Computed values

SiO2 on (11-20)-oriented SiC (4H polytype), C atom (bonded to 3 Si at 1.84 to 1.85 Å; 2.3 Å from the defect's centre; 2.2 Å into the 4H-SiC from the interface) at a Si vacancy with added 2 H (charge -1; spin moment 1 μB; 2.1 Å into the 4H-SiC from the interface) in a stack / DFT-HSE06 (remark: one small model of the interface) / ground-state intrinsic atomic orbital (IAO) charge on the carbon atom: -0.89 e